## 4H-SiC (P6_3mc), Al at the Si position adjacent to a vacant C site, 4H phase, q = -1, C and Si lattice sites with 4 C–Si distances of 1.88–1.90 Å and 4 Si–C distances of 1.88–1.89 Å, respectively
r2SCAN meta-GGA results
remark: such values missed their lab check; the ground state's spin is unsure; the frozen core may make Si's shifts 10 to 20% too large
initial-state Si 2p binding-energy shift from the perfect crystal (one atom 2.2 Å from the defect's centre): -1.03 eV
initial-state Si 2p binding-energy shift from the perfect crystal (mean over 2 atoms 2.3 Å from the defect's centre): -0.11 eV
initial-state Si 2p binding-energy shift from the perfect crystal (mean over 2 atoms 3.2 Å from the defect's centre, the lower in value of 2 sorts there): -0.54 eV
initial-state Si 2p binding-energy shift from the perfect crystal (mean over 2 atoms 3.2 Å from the defect's centre, the higher in value of 2 sorts there): -0.48 eV